compound; theory; remark; theoretical Tauc bandgap Eg [eV]
amorphous Ge37Se63 (at.%); r2SCAN with HSE06's shift; "a learned potential made the glass; this method failed a lab check: Tauc gap, between like materials"; 1.338